Calculated properties

compound & symmetry & case & theory & remark & result \\
\hline
ZrPdGe2 & P4/nmm & - & PBEsol & - & volume 16.9 Å³/atom \\
InLaTe2 (indium lanthanum telluride) & #160 & - & vdW-DF2 & - & mean electron effective mass 0.81 m_e \\
Zn3Ni3Pt3ZrHf2 & #44 & - & LDA & doubtful: it includes the strain energy of another functional's geometry & energy of mixing from HfPtNiZn and ZrPtNiZn in the F-43m structure -0.328 meV/atom \\
intermetallic VRh & #10 & - & r²SCAN & - & density of states within about 0.2 eV of the Fermi level 0.698 states/eV per atom \\
Cd5MgSe2Te4 & #156 & - & AM05 & doubtful: it includes the strain energy of another functional's geometry & formation energy -0.52 eV/atom \\
intermetallic SrAlSn3 & #107 & - & PET-OMAD-S (machine-learned potential) & doubtful: this method may have relaxed the cell to another structure than the given one & formation energy -0.29 eV/atom \\
intermetallic Ti2Mn3Fe & #166 & fixed Sc2Mn3Fe cell & PBEsol+DMFT & - & largest lasting moment of a d shell in the paramagnet 0.791 μB; largest instantaneous moment of a d shell 2.204 μB; mass enhancement of the quasiparticles 1.819 \\
Ca2HgNBi & P4/mmm & - & r²SCAN & - & lowest optical phonon at the zone centre (negative if imaginary) 38.50 cm⁻¹ \\
CuHg2InSe4 & I-42m & on the lattice of CuHg2GaSe4 & r²SCAN & - & lowest optical phonon at the zone centre (negative if imaginary) 22.15 cm⁻¹ \\
ScIn2AlN4 (scandium indium aluminum nitride) & #160 & +2% (0001) biaxial strain, out-of-plane dimension fixed & r²SCAN & - & energy relative to the unstrained cell 13.58 meV/atom; mean in-plane stress, positive in tension 9.656 GPa \\
InGa3P4 (indium gallium phosphide) & #6 & at a pressure of 3 GPa & r²SCAN & - & volume 20.8 Å³/atom \\
CaLa2AlO (calcium lanthanum aluminum oxide) & #123 & - & LDA & - & calculated band gap 0.00 eV \\
Zn2LiNaK2Te4 & #21 & - & HISS & - & calculated band gap 2.43 eV \\
intermetallic ZnSnBi2 & #122 & - & HSE06 & - & shear modulus (Hill average) 20.01 GPa; Young's modulus (Hill average) 51.26 GPa; elastic constant C11 55.85 GPa; elastic constant C12 30.51 GPa; elastic constant C13 30.03 GPa; elastic constant C33 58.28 GPa \\
intermetallic TaNi2 & #65 & fixed TaRh2 cell & HSE12 & - & calculated band gap 0.00 eV \\
Cd2Zn3S5 & R3m & - & r²SCAN & - & formation energy -0.90 eV/atom \\
Cd3GeI8 & R-3m & -0.5% biaxial strain in the (0001) plane & r2SCAN+rVV10 & - & strain normal to the (0001) plane 0.365 % \\
YNbO4 & Cmcm & - & PBEsol & - & lowest optical phonon at the zone centre (negative if imaginary) 99.64 cm⁻¹; mean electronic relative permittivity 3.681; long-wavelength refractive index (mean over directions) 1.919 \\
intermetallic WZnAl2 & #119 & (001) in-plane biaxial strain of +2% & PET-OMat-S (machine-learned potential) & - & energy relative to the unstrained cell 10.86 meV/atom; mean in-plane stress, positive in tension 5.509 GPa \\
CdZn4Se4Te & Imm2 & at 1.5 GPa & Stillinger-Weber (force field) & - & lowest optical phonon at the zone centre (negative if imaginary) 49.22 cm⁻¹ \\
intermetallic Ru2CuAl3 & #65 & - & r²SCAN & - & lowest optical phonon at the zone centre (negative if imaginary) 139.9 cm⁻¹ \\
Ga3InN4 (gallium indium nitride) & #160 & - & r2SCAN+D3(BJ)-ATM & - & volume 12.3 Å³/atom \\
Ti6CuTe2 (titanium copper telluride) & #189 & - & PBEsol & - & volume 17.1 Å³/atom \\
AlGa4N2As3 & #160 & (0001) in-plane biaxial strain of +0.5% & r²SCAN & - & volume 18.0 Å³/atom \\